Formula; Symmetry; Theory; VRH shear modulus G [GPa]; VRH Young's modulus [GPa]; Elastic stiffness constant C11 [GPa]; Elastic stiffness constant C12 [GPa]; Elastic stiffness constant C13 [GPa]; Elastic stiffness constant C33 [GPa]
AgCuTl2S4; I-4, No. 82; PET-OMAD-S (machine-learned potential); 17.37; 47.58; 71.53; 53.14; 55.75; 76.04